Relaxed structures from a DFT study of these cases:
- an O vacancy with added S near the interface of amorphous Al2O3 on β-Ga2O3(-201)
- an O vacancy near the interface of amorphous Al2O3 on β-Ga2O3(-201)

They can include metastable forms and reference structures, such as a clean host or a free molecule. Learned potentials proposed many of the starting structures, and made any amorphous part.

A periodic cell (Al48Ga60O161S, charge +3, net moment 1 μB), relaxed in r2SCAN:
270
Lattice="10.5862 0 0 0.3246 10.5813 0 0 0 25.3893" pbc="T T T"
Al 0.465 9.931 0.044
Ga 5.971 8.67 0.158
Ga 9.893 2.24 0.348
Ga 3.702 6.63 0.266
Ga 7.822 0.146 0.416
Ga 1.717 4.207 0.484
O 3.404 4.833 0.818
O 5.465 6.926 0.791
O 7.643 9.053 0.997
O 1 2.633 1.062
O 6.213 4.017 1.149
O 0.425 5.485 1.065
O 8.407 6.116 1.145
O 4.779 9.955 1.085
O 9.595 0.464 1.154
O 6.667 1.443 1.229
O 3.905 1.911 1.235
O 8.801 3.393 1.341
O 2.612 7.693 1.264
O 10.499 8.486 1.291
O 1.856 10.423 1.299
Ga 6.476 5.863 2.021
Ga 4.361 3.745 2.093
Ga 2.088 1.584 2.23
Ga 1.049 7.179 2.24
Ga 8.708 8.011 2.182
Ga 3.217 9.267 2.164
Ga 5.069 0.787 2.421
Ga 7.282 2.891 2.468
Ga 9.39 4.941 2.474
Ga 10.852 10.101 2.628
O 2.765 3.2 3.141
O 4.955 5.293 3.124
O 7.138 7.348 3.134
O 9.91 6.704 3.241
O 3.322 0.368 3.279
O 5.52 2.51 3.315
O 7.68 4.623 3.334
O 2.082 6.018 3.404
O 4.297 8.176 3.391
O 1.503 8.817 3.388
O 9.27 9.437 3.435
O 0.638 1.061 3.475
O 10.527 3.909 3.539
O 6.471 10.241 3.471
O 8.342 1.757 3.563
Ga 3.794 6.484 3.932
Ga 1.663 4.348 4.05
Ga 5.999 8.522 3.985
Ga 7.804 0.094 4.127
Ga 10.021 2.25 4.136
Ga 3.193 0.509 5.134
Ga 9.759 6.863 5.112
Ga 5.383 2.635 5.169
Ga 7.566 4.755 5.179
Ga 1.39 8.929 5.226
O 4.892 0.949 5.696
O 7.075 3.074 5.735
O 9.265 5.193 5.719
O 0.847 7.263 5.736
O 3.065 9.426 5.742
O 3.659 6.598 5.836
O 2.051 1.698 5.93
O 4.215 3.825 5.899
O 1.48 4.474 5.915
O 6.414 5.957 5.9
O 8.611 8.046 5.91
O 5.864 8.708 5.866
O 7.694 0.249 5.964
O 9.874 2.372 5.981
O 10.804 10.138 5.962
Ga 0.511 1.107 6.947
Ga 2.67 3.234 6.92
Ga 4.845 5.376 6.867
Ga 1.894 6.217 6.934
Ga 7.055 7.486 6.899
Ga 4.098 8.339 6.902
Ga 9.24 9.562 6.941
Ga 6.257 10.467 6.928
Ga 8.111 2.003 6.972
Ga 10.295 4.122 6.963
O 3.103 4.998 7.944
O 5.279 7.11 7.916
O 9.327 0.739 7.96
O 6.55 1.424 7.976
O 0.921 2.875 7.978
O 8.741 3.542 8.004
O 0.354 5.631 8.017
O 2.538 7.754 7.95
O 7.464 9.223 7.95
O 4.729 9.865 7.974
O 1.525 0.061 8.237
O 3.683 2.181 8.178
O 5.866 4.338 8.165
O 8.072 6.447 8.195
O 10.248 8.511 8.24
Ga 3.243 0.486 8.721
Ga 5.382 2.641 8.678
Ga 7.567 4.764 8.682
Ga 1.38 8.935 8.736
Ga 9.772 6.823 8.778
Ga 5.141 7.255 9.745
Ga 9.225 0.83 9.785
Ga 0.818 3.007 9.817
Ga 2.971 5.124 9.782
Ga 7.33 9.365 9.786
O 0.276 1.354 10.449
O 4.632 5.614 10.42
O 6.807 7.708 10.4
O 9.006 9.776 10.444
O 5.243 2.793 10.534
O 2.483 3.483 10.467
O 3.138 0.626 10.623
O 8.055 2.02 10.57
O 7.499 4.9 10.587
O 1.846 6.324 10.637
O 3.978 8.411 10.57
O 1.225 9.07 10.621
O 6.155 10.553 10.588
O 10.258 4.204 10.656
O 9.622 6.904 10.708
Ga 6.447 1.502 11.535
Ga 8.651 3.568 11.452
Ga 5.746 4.534 11.48
Ga 4.627 9.914 11.534
Ga 1.347 0.259 11.59
Ga 3.54 2.355 11.626
Ga 0.342 5.734 11.625
Ga 7.821 6.676 11.631
Ga 2.45 7.863 11.606
Ga 10.056 8.7 11.642
O 6.823 3.232 12.521
O 1.968 1.796 12.64
O 2.872 9.607 12.609
O 6.322 6.033 12.677
O 8.502 8.12 12.724
O 10.716 10.24 12.676
O 7.488 0.455 12.847
O 4.831 1.464 12.793
O 4.234 3.943 12.771
O 0.642 7.509 12.755
O 5.659 8.943 12.814
O 9.656 2.657 12.893
O 1.312 4.723 12.924
O 9.035 5.176 12.862
O 3.442 6.888 12.983
Ga 9.199 0.914 13.206
Ga 0.84 3.015 13.375
Ga 5.176 7.286 13.398
Ga 7.34 9.365 13.419
Ga 3.006 5.177 13.459
Al 5.575 2.952 13.768
S 8.592 4.456 14.226
Al 2.758 9.751 14.345
Al 0.455 7.761 14.507
O 4.386 9.934 14.949
O 6.191 1.713 15.003
O 1.318 0.298 15.133
O 9.169 1.073 15.102
O 5.447 4.257 15.104
O 8.076 5.809 15.13
O 2.03 8.334 15.143
O 0.808 2.987 15.251
O 2.962 5.087 15.297
O 0.377 6.178 15.296
O 5.488 7.25 15.293
O 7.174 9.449 15.286
Al 4.696 0.912 15.421
O 9.873 8.858 15.428
O 3.5 2.229 15.561
Al 6.29 5.703 15.644
Al 7.543 1.081 15.949
Al 10.653 10.435 16.006
Al 1.819 1.712 16.131
Al 9.819 2.78 16.176
Al 4.006 3.849 16.192
Al 9.543 5.83 16.187
Al 5.452 8.948 16.236
Al 1.625 5.372 16.465
Al 8.308 8.775 16.57
O 8.063 2.688 16.749
Al 2.208 8.46 16.922
O 5.208 0.233 16.984
O 0.078 1.472 17.06
O 10.322 4.452 17.126
O 8.528 10.507 17.226
O 6.713 5.324 17.305
O 8.983 7.059 17.334
O 3.834 8.968 17.336
O 2.643 4.274 17.51
O 1.539 6.9 17.483
O 6.721 8.358 17.514
O 0.891 9.562 17.457
O 2.392 1.002 17.689
O 5.07 3.504 17.713
Al 6.947 3.487 17.994
Al 3.823 0.066 18.084
Al 7.841 6.095 18.37
Al 0.683 0.508 18.48
Al 3.84 4.185 18.796
Al 7.952 0.622 18.91
O 8.362 4.447 18.909
Al 10.13 4.259 18.978
Al 0.654 7.444 18.985
O 6.766 1.963 19.058
Al 6.614 8.497 19.281
O 9.583 0.896 19.462
O 10.72 5.836 19.616
O 4.415 0.498 19.713
O 4.254 5.644 19.669
O 0.503 3.04 19.807
O 7.462 6.987 19.791
O 2.172 7.944 19.791
O 4.91 8.496 19.775
O 7.741 9.748 19.794
O 10.332 8.609 19.943
O 1.313 0.151 20.04
O 3.512 2.992 20.03
Al 5.286 2.106 20.244
Al 3.71 7.243 20.19
Al 1.959 3.152 20.828
O 5.868 3.738 20.919
Al 4.413 9.841 20.933
Al 10.619 1.313 20.961
Al 1.305 9.169 20.988
Al 9.095 9.44 21.058
Al 5.067 5.303 21.37
Al 0.341 5.835 21.405
Al 8 6.473 21.448
O 1.704 4.716 21.704
O 9.252 5.208 21.804
O 4.144 6.878 21.848
O 5.473 1.48 21.933
O 2.95 9.47 21.89
O 10.585 10.265 21.876
O 1.559 1.896 21.955
O 8.682 7.976 22.029
O 6.434 6.226 22.105
O 0.893 7.371 22.051
O 5.633 9.325 22.088
O 9.479 2.195 22.16
O 8.19 10.573 22.271
O 4.316 4.38 22.735
Al 6.219 0.089 22.772
Al 5.641 3.125 22.766
Al 8.904 3.708 22.894
Al 5.515 7.657 22.88
Al 9.258 0.669 23.249
Al 2.699 4.766 23.215
O 7.216 3.706 23.474
Al 1.762 1.741 23.701
Al 3.131 9.429 23.681
Al 1.016 7.367 23.8
Al 8.649 8.217 23.817
O 6.933 7.931 24.028
O 3.086 0.566 24.118
O 2.092 3.417 24.164
O 2.262 6.158 24.217
O 4.316 8.193 24.219
O 0.247 1.027 24.319
O 9.905 6.984 24.272
O 1.532 8.965 24.284
O 5.308 2.41 24.39
O 9.799 4.114 24.365
O 9.437 9.71 24.374
O 6.251 10.502 24.507
O 8.279 1.655 24.63
Al 4.534 0.979 25.165
Al 6.847 2.887 25.161
Al 9.605 5.586 25.312

A periodic cell (Al48Ga60O161S, charge +6), relaxed in r2SCAN:
270
Lattice="10.5862 0 0 0.3246 10.5813 0 0 0 25.3893" pbc="T T T"
Al 0.446 9.916 0.038
Ga 5.977 8.65 0.173
Ga 9.9 2.226 0.344
Ga 3.706 6.619 0.254
Ga 7.818 0.126 0.404
Ga 1.719 4.192 0.486
O 3.406 4.825 0.824
O 5.463 6.918 0.814
O 7.641 9.043 1.019
O 1 2.627 1.088
O 6.228 4 1.145
O 0.418 5.469 1.071
O 4.786 9.943 1.088
O 9.591 0.45 1.158
O 6.681 1.43 1.236
O 3.915 1.9 1.237
O 8.407 6.103 1.151
O 2.624 7.682 1.262
O 10.501 8.473 1.289
O 1.861 10.416 1.295
O 8.837 3.38 1.361
Ga 6.503 5.852 2.005
Ga 4.381 3.737 2.075
Ga 3.227 9.261 2.144
Ga 2.11 1.575 2.22
Ga 1.06 7.167 2.212
Ga 8.726 8 2.175
Ga 5.098 0.783 2.401
Ga 7.31 2.883 2.449
Ga 9.422 4.926 2.457
Ga 10.87 10.098 2.614
O 4.986 5.276 3.123
O 7.167 7.332 3.146
O 2.8 3.183 3.151
O 9.934 6.693 3.232
O 3.354 0.363 3.272
O 5.556 2.501 3.31
O 7.712 4.609 3.329
O 2.094 6.023 3.403
O 4.311 8.188 3.392
O 1.526 8.812 3.371
O 0.669 1.044 3.493
O 9.303 9.422 3.452
O 6.488 10.253 3.485
O 8.358 1.768 3.588
O 10.544 3.919 3.566
Ga 3.818 6.481 3.872
Ga 6.024 8.523 3.94
Ga 1.692 4.343 4.014
Ga 7.835 0.092 4.099
Ga 10.051 2.246 4.111
Ga 3.259 0.508 5.103
Ga 5.457 2.627 5.142
Ga 9.815 6.856 5.08
Ga 7.63 4.744 5.153
Ga 1.443 8.936 5.189
O 4.939 0.965 5.729
O 0.883 7.286 5.741
O 7.124 3.087 5.779
O 9.306 5.207 5.751
O 3.711 6.599 5.798
O 5.918 8.716 5.838
O 3.102 9.448 5.752
O 2.138 1.692 5.939
O 4.298 3.813 5.893
O 1.537 4.472 5.892
O 6.485 5.947 5.885
O 8.685 8.033 5.915
O 7.756 0.258 5.956
O 9.937 2.377 5.979
O 10.879 10.137 5.98
Ga 4.911 5.381 6.803
Ga 7.112 7.484 6.842
Ga 4.162 8.34 6.835
Ga 0.589 1.113 6.914
Ga 2.753 3.236 6.873
Ga 10.37 4.123 6.93
Ga 1.964 6.221 6.863
Ga 9.303 9.565 6.899
Ga 6.325 10.466 6.894
Ga 8.187 2.001 6.95
O 1.016 2.881 7.948
O 3.168 4.995 7.872
O 5.344 7.121 7.852
O 2.614 7.749 7.928
O 7.534 9.224 7.905
O 9.401 0.758 7.957
O 6.643 1.411 8.015
O 8.827 3.528 8.045
O 0.434 5.633 7.999
O 4.809 9.852 7.974
O 3.766 2.218 8.229
O 5.92 4.372 8.175
O 8.112 6.46 8.207
O 10.3 8.543 8.247
O 1.6 0.098 8.256
Ga 5.484 2.664 8.647
Ga 7.634 4.765 8.635
Ga 3.337 0.496 8.678
Ga 9.835 6.834 8.683
Ga 1.456 8.951 8.664
Ga 5.204 7.316 9.647
Ga 3.033 5.15 9.669
Ga 7.409 9.374 9.709
Ga 9.311 0.863 9.758
Ga 0.985 2.985 9.758
O 4.659 5.688 10.311
O 6.861 7.742 10.341
O 9.046 9.834 10.424
O 0.352 1.398 10.452
O 2.612 3.522 10.452
O 10.42 4.237 10.545
O 1.941 6.364 10.512
O 4.042 8.431 10.518
O 6.195 10.526 10.522
O 3.251 0.665 10.63
O 5.475 2.878 10.568
O 7.567 4.84 10.613
O 1.3 9.101 10.566
O 8.136 2.037 10.665
O 9.677 6.908 10.652
Ga 8.889 3.595 11.313
Ga 6.514 1.402 11.447
Ga 5.744 4.678 11.37
Ga 0.47 5.773 11.467
Ga 2.522 7.88 11.514
Ga 4.684 9.882 11.486
Ga 1.435 0.28 11.564
Ga 3.663 2.393 11.595
Ga 7.88 6.735 11.566
Ga 10.121 8.733 11.557
O 6.309 6.138 12.508
O 2.092 1.842 12.634
O 0.758 7.473 12.592
O 2.931 9.611 12.586
O 10.785 10.242 12.609
O 5.063 1.631 12.726
O 4.397 4.016 12.706
O 8.564 8.166 12.657
O 7.524 0.488 12.809
O 9.77 2.641 12.805
O 1.362 4.752 12.822
O 8.989 5.176 12.791
O 5.709 8.995 12.82
O 3.48 6.898 12.934
Ga 9.258 0.914 13.136
Ga 0.91 3.044 13.323
O 7.225 3.641 13.316
Ga 3.075 5.172 13.39
Ga 5.203 7.335 13.387
Ga 7.407 9.388 13.426
Al 5.581 2.986 13.893
S 8.362 4.503 14.027
Al 0.71 7.582 14.313
Al 2.775 9.746 14.328
O 7.719 5.662 14.764
O 1.306 0.309 15.049
O 9.12 0.85 15.006
O 4.371 9.939 14.979
O 6.112 1.686 15.082
O 5.319 4.282 15.146
O 2.133 8.28 15.139
O 2.832 4.928 15.173
O 0.32 6.085 15.233
O 0.773 3.123 15.251
O 5.412 7.279 15.294
O 7.261 9.538 15.274
O 10.136 8.591 15.362
O 3.435 2.203 15.549
Al 4.642 0.902 15.579
Al 6.175 5.713 15.693
Al 7.544 1.003 15.885
Al 10.653 10.386 15.889
Al 1.759 1.684 16.131
Al 3.918 3.833 16.206
Al 1.311 4.779 16.157
Al 9.758 2.891 16.342
Al 10.182 7.124 16.445
Al 5.15 8.911 16.353
O 8.013 2.653 16.674
Al 7.906 8.872 16.791
O 10.611 1.482 16.959
Al 2.041 8.495 16.963
O 5.051 0.159 17.095
O 10.412 4.326 17.22
O 6.689 5.305 17.289
O 8.713 7.28 17.304
O 8.4 10.518 17.278
O 2.572 4.266 17.438
O 3.642 8.948 17.419
O 0.785 9.67 17.38
O 1.012 7.112 17.5
O 6.411 8.376 17.584
O 2.305 1.026 17.692
O 5.003 3.51 17.697
Al 6.894 3.457 17.97
Al 3.67 0.062 18.207
Al 7.856 6.024 18.332
Al 0.559 0.557 18.465
Al 3.757 4.189 18.776
O 8.357 4.388 18.862
Al 7.87 0.624 18.963
O 6.691 1.958 19.046
Al 10.131 4.208 19.007
Al 0.596 7.39 19.224
O 9.524 0.932 19.433
Al 6.52 8.441 19.375
O 4.171 5.637 19.673
O 10.66 5.779 19.703
O 4.33 0.501 19.782
O 0.486 2.982 19.849
O 7.44 6.93 19.754
O 2.144 7.937 19.794
O 4.826 8.49 19.839
O 7.688 9.701 19.793
O 1.263 0.146 19.99
O 3.47 2.987 20.008
O 10.282 8.643 19.977
Al 5.227 2.112 20.262
Al 3.652 7.223 20.259
Al 1.949 3.111 20.863
O 5.832 3.726 20.92
Al 10.581 1.333 20.965
Al 1.276 9.229 21
Al 4.375 9.841 21
Al 9.043 9.423 21.095
Al 5.022 5.276 21.378
Al 7.962 6.438 21.443
Al 0.283 5.742 21.501
O 1.672 4.66 21.741
O 9.186 5.163 21.835
O 5.446 1.463 21.94
O 4.091 6.838 21.896
O 2.898 9.457 21.912
O 10.555 10.277 21.873
O 1.55 1.84 21.966
O 0.85 7.308 22.047
O 8.636 7.946 22.031
O 6.388 6.222 22.082
O 5.606 9.303 22.124
O 9.451 2.184 22.165
O 8.163 10.569 22.265
O 4.288 4.345 22.742
Al 6.197 0.08 22.788
Al 5.614 3.104 22.777
Al 8.861 3.675 22.922
Al 5.489 7.625 22.907
Al 2.682 4.737 23.239
Al 9.238 0.661 23.255
O 7.179 3.693 23.489
Al 1.754 1.708 23.713
Al 3.103 9.396 23.708
Al 0.995 7.338 23.798
Al 8.625 8.184 23.826
O 6.912 7.894 24.045
O 3.074 0.53 24.13
O 2.085 3.381 24.182
O 2.232 6.128 24.235
O 4.29 8.159 24.241
O 0.232 1.006 24.327
O 9.885 6.959 24.272
O 1.5 8.937 24.284
O 5.286 2.378 24.394
O 9.79 4.086 24.371
O 9.407 9.693 24.37
O 6.258 10.481 24.524
O 8.272 1.649 24.63
Al 4.519 0.949 25.166
Al 6.823 2.861 25.154
Al 9.594 5.562 25.31

A periodic cell (Al48Ga60O161S, charge +5, net moment 1 μB), relaxed in r2SCAN:
270
Lattice="10.5862 0 0 0.3246 10.5813 0 0 0 25.3893" pbc="T T T"
Al 0.445 9.912 0.038
Ga 5.974 8.649 0.173
Ga 9.897 2.222 0.345
Ga 3.704 6.617 0.256
Ga 7.816 0.126 0.404
Ga 1.718 4.19 0.489
O 3.407 4.821 0.814
O 5.463 6.913 0.805
O 7.644 9.037 1.005
O 0.999 2.62 1.077
O 6.224 4 1.141
O 0.418 5.467 1.064
O 8.405 6.101 1.145
O 4.783 9.942 1.082
O 9.589 0.448 1.153
O 6.678 1.431 1.229
O 3.913 1.897 1.232
O 8.828 3.382 1.348
O 2.619 7.684 1.253
O 10.5 8.471 1.282
O 1.859 10.413 1.288
Ga 6.5 5.85 2.005
Ga 4.38 3.736 2.075
Ga 3.224 9.259 2.146
Ga 2.107 1.573 2.219
Ga 1.06 7.168 2.214
Ga 8.725 7.999 2.173
Ga 5.093 0.783 2.404
Ga 7.307 2.883 2.45
Ga 9.418 4.928 2.458
Ga 10.869 10.097 2.614
O 2.793 3.186 3.135
O 4.982 5.277 3.114
O 7.163 7.333 3.134
O 9.933 6.693 3.226
O 3.35 0.361 3.266
O 5.552 2.501 3.304
O 7.709 4.61 3.324
O 2.099 6.018 3.387
O 4.314 8.181 3.377
O 1.526 8.811 3.365
O 9.298 9.423 3.438
O 0.665 1.046 3.479
O 10.547 3.912 3.546
O 6.492 10.246 3.466
O 8.363 1.761 3.568
Ga 3.818 6.479 3.88
Ga 6.022 8.521 3.944
Ga 1.691 4.343 4.016
Ga 7.832 0.09 4.099
Ga 10.049 2.245 4.112
Ga 3.257 0.508 5.104
Ga 5.453 2.628 5.143
Ga 9.813 6.856 5.081
Ga 7.627 4.746 5.155
Ga 1.443 8.935 5.19
O 4.944 0.958 5.707
O 9.311 5.2 5.729
O 0.89 7.278 5.721
O 3.108 9.44 5.731
O 7.128 3.081 5.755
O 3.711 6.599 5.793
O 5.918 8.716 5.831
O 7.755 0.258 5.947
O 2.131 1.697 5.919
O 4.292 3.819 5.876
O 1.536 4.473 5.884
O 6.479 5.953 5.869
O 8.68 8.038 5.899
O 9.935 2.377 5.97
O 10.874 10.141 5.959
Ga 4.911 5.38 6.806
Ga 7.113 7.485 6.843
Ga 4.161 8.343 6.84
Ga 0.587 1.113 6.911
Ga 8.184 2.003 6.95
Ga 2.75 3.236 6.871
Ga 10.366 4.124 6.932
Ga 1.961 6.222 6.868
Ga 9.303 9.566 6.898
Ga 6.324 10.468 6.895
O 5.346 7.121 7.848
O 9.402 0.754 7.945
O 1.016 2.88 7.938
O 3.169 4.996 7.867
O 2.61 7.754 7.913
O 7.535 9.223 7.899
O 6.637 1.416 7.995
O 8.822 3.533 8.026
O 0.429 5.637 7.984
O 4.804 9.857 7.958
O 1.603 0.092 8.235
O 3.766 2.213 8.205
O 5.927 4.366 8.157
O 8.116 6.455 8.19
O 10.305 8.537 8.228
Ga 3.335 0.496 8.686
Ga 5.48 2.662 8.653
Ga 7.635 4.765 8.65
Ga 9.835 6.834 8.696
Ga 1.456 8.95 8.672
Ga 3.04 5.146 9.673
Ga 5.213 7.317 9.65
Ga 7.418 9.374 9.711
Ga 9.315 0.863 9.754
Ga 0.989 2.984 9.756
O 4.669 5.686 10.307
O 6.872 7.738 10.34
O 0.361 1.392 10.445
O 9.06 9.828 10.419
O 2.618 3.517 10.451
O 10.424 4.239 10.537
O 1.946 6.369 10.505
O 4.048 8.434 10.514
O 6.204 10.529 10.517
O 3.252 0.663 10.625
O 8.137 2.039 10.649
O 5.463 2.873 10.562
O 7.576 4.844 10.619
O 1.305 9.101 10.566
O 9.682 6.909 10.652
Ga 8.896 3.591 11.315
Ga 6.52 1.408 11.448
Ga 5.747 4.677 11.379
Ga 0.478 5.772 11.466
Ga 2.531 7.88 11.517
Ga 4.692 9.886 11.487
Ga 1.44 0.279 11.566
Ga 3.671 2.391 11.602
Ga 7.885 6.735 11.578
Ga 10.128 8.733 11.563
O 6.319 6.135 12.527
O 2.104 1.831 12.644
O 0.763 7.475 12.594
O 2.933 9.609 12.588
O 10.796 10.238 12.627
O 5.072 1.634 12.739
O 4.409 4.017 12.721
O 8.576 8.163 12.67
O 7.534 0.494 12.818
O 9.78 2.644 12.806
O 1.367 4.757 12.828
O 8.999 5.182 12.822
O 5.713 9.002 12.83
O 3.483 6.904 12.945
Ga 9.269 0.917 13.138
Ga 0.923 3.043 13.316
O 7.257 3.639 13.386
Ga 3.082 5.175 13.397
Ga 5.21 7.338 13.396
Ga 7.416 9.391 13.423
Al 5.595 2.994 13.899
S 8.39 4.509 14.063
Al 0.701 7.587 14.311
Al 2.768 9.748 14.325
O 7.743 5.666 14.811
O 9.134 0.884 15.021
O 4.362 9.934 14.99
O 1.308 0.308 15.07
O 6.107 1.691 15.095
O 2.123 8.285 15.145
O 5.322 4.284 15.164
O 2.832 4.935 15.187
O 0.319 6.088 15.236
O 0.778 3.121 15.258
O 5.419 7.289 15.318
O 7.28 9.579 15.281
O 10.127 8.596 15.38
Al 4.637 0.902 15.574
O 3.431 2.203 15.568
Al 6.179 5.716 15.7
Al 7.537 0.984 15.877
Al 10.65 10.393 15.899
Al 1.756 1.691 16.14
Al 3.915 3.835 16.209
Al 1.305 4.772 16.151
Al 9.745 2.881 16.315
Al 10.176 7.119 16.447
Al 5.139 8.909 16.362
O 8.004 2.644 16.686
Al 7.913 8.874 16.786
O 10.609 1.492 16.974
Al 2.034 8.501 16.959
O 5.044 0.161 17.098
O 10.398 4.324 17.21
O 6.676 5.305 17.306
O 8.711 7.279 17.316
O 8.409 10.517 17.288
O 2.562 4.261 17.449
O 3.634 8.95 17.433
O 0.783 9.675 17.393
O 1.007 7.118 17.504
O 6.416 8.388 17.587
O 2.299 1.035 17.708
O 4.997 3.503 17.709
Al 6.889 3.454 17.965
Al 3.665 0.068 18.205
Al 7.854 6.02 18.336
Al 0.56 0.564 18.469
Al 3.75 4.186 18.778
O 8.355 4.387 18.871
Al 7.87 0.626 18.962
Al 10.129 4.204 18.993
O 6.688 1.958 19.055
Al 0.592 7.39 19.222
O 9.52 0.93 19.446
Al 6.523 8.443 19.372
O 4.166 5.632 19.68
O 10.66 5.775 19.701
O 4.326 0.499 19.785
O 0.483 2.983 19.85
O 7.439 6.931 19.757
O 2.139 7.933 19.804
O 4.828 8.484 19.843
O 7.685 9.705 19.8
O 1.257 0.147 19.997
O 3.469 2.987 20.017
O 10.28 8.64 19.984
Al 5.226 2.112 20.262
Al 3.651 7.22 20.258
Al 1.944 3.11 20.863
O 5.83 3.725 20.929
Al 10.578 1.332 20.967
Al 1.272 9.227 21.001
Al 4.373 9.837 20.998
Al 9.041 9.426 21.095
Al 5.019 5.275 21.38
Al 7.959 6.44 21.443
Al 0.28 5.739 21.497
O 1.67 4.659 21.742
O 9.182 5.165 21.836
O 5.444 1.463 21.94
O 4.089 6.838 21.897
O 2.896 9.457 21.912
O 10.552 10.275 21.878
O 1.545 1.841 21.969
O 0.844 7.302 22.05
O 8.632 7.948 22.033
O 6.386 6.222 22.083
O 5.603 9.304 22.124
O 9.448 2.184 22.166
O 8.16 10.571 22.266
O 4.287 4.348 22.748
Al 6.195 0.081 22.787
Al 5.613 3.105 22.778
Al 8.858 3.676 22.92
Al 5.486 7.626 22.906
Al 2.679 4.737 23.24
Al 9.236 0.659 23.256
O 7.178 3.693 23.49
Al 1.751 1.708 23.716
Al 3.1 9.396 23.707
Al 0.991 7.335 23.799
Al 8.621 8.183 23.829
O 6.908 7.893 24.042
O 3.073 0.53 24.128
O 2.084 3.381 24.181
O 2.231 6.129 24.232
O 4.287 8.161 24.238
O 0.23 1.004 24.325
O 9.881 6.958 24.273
O 1.497 8.936 24.279
O 5.287 2.376 24.393
O 9.792 4.088 24.363
O 9.407 9.691 24.368
O 6.257 10.48 24.52
O 8.271 1.647 24.627
Al 4.519 0.946 25.167
Al 6.823 2.859 25.157
Al 9.593 5.558 25.309
